* (101) surface of α-cristobalite SiO2 with 4.9 Q³ silanols per nm², reaction B-O-H* + Ti(OMe)4 → B-O-Ti(OMe)3* + MeOH (next cycle's ligand exchange; following O-H* + BCl3 → O-BCl2* + HCl and then O-BCl2* + H2O → O-BCl(OH)* + HCl and then O-BCl(OH)* + H2O → O-B(OH)2* + HCl; the grafted B is bonded to one O of the surface), 1.63 nm² cell: transition-state theory on HSE06-D3(BJ)//r2SCAN+rVV10 with a ωB97M-V cluster correction (remark: r2SCAN+rVV10 missed its lab check on barriers; the products lie above the transition state) log_10 k(100 °C) for barrier crossing by the adsorbed reactant (k in s⁻¹) 5.3, log_10 k(200 °C) for barrier crossing by the adsorbed reactant (k in s⁻¹) 6.8, log_10 k(300 °C) for barrier crossing by the adsorbed reactant (k in s⁻¹) 7.8, log_10 k(400 °C) for barrier crossing by the adsorbed reactant (k in s⁻¹) 8.5
* bare monoclinic HfO2(-111), reaction TaCl5 → TaCl4* + Cl* (dissociative adsorption), 1.31 nm² cell: HSE06-D3(BJ)//r2SCAN+rVV10 (remark: not checked against measurements) reactant Ead (negative for exothermic adsorption) -3.78 eV, E(product) − E(separated reactants) -4.06 eV, reaction energy from infinitely separated reactants to the product, best site found -4.21 eV